Computed values

Within HSE06, AlRuNi2C (space group P4/mmm) is found to have a heat of formation of -0.28 eV atom⁻¹.
C4Te6 (space group P21/c) (2 GPa) was studied in PET-OMAD-S+D3(BJ) (machine-learned potential) (remark: without LO-TO splitting), where its top zone-centre optical mode equals 1477 1/cm.
Within PBEsol, AmBr3 (space group P63/m) is found to have a C44 of 25.52 GPa, a maximum site-projected spin moment of 5.941 μ_B, an isotropic Poisson ratio (VRH) of 0.276, a polycrystalline P-wave velocity of 2.736 km s⁻¹, an isotropic aggregate V_S of 1.521 km s⁻¹ and a θ_D^el of 165.3 K.
Within PET-OMAD-S+D3(BJ) (machine-learned potential), C10H10AuN2S8 (space group P-1) is found to have a heat of formation of -0.03 eV atom⁻¹.